Calculated properties

Li₂SnMoO₆ [R3̄] by DFT (LDA) -> average volume per atom 10.2 Å³/atom
TiV₂NbO₈ [C2/m], +0.8% biaxial strain in the (010) plane by DFT-PBE -> maximum first-shell bond length around oxygen 2.035 Å, perpendicular strain ε⊥ along the (010) normal -0.476 %